Computed values

formula, system, functional, lowest Wiberg bond order from Ti to the ligand's O, highest Wiberg bond order from Ti to the ligand's O, lowest Wiberg bond order from Ti to hydroxide, highest Wiberg bond order from Ti to hydroxide, Wiberg bond order from Ti to water
[Ti(H₃SiO₄)₂(OH)₃(H₂O)]− in water, "octahedral, singlet, ligand bound by 2 O, protonated at O ×6; ligand, in any protonation state: silicate", ωB97M-V/SMD//B3LYP-D4 with no outer waters, 0.56, 0.68, 0.71, 0.86, 0.24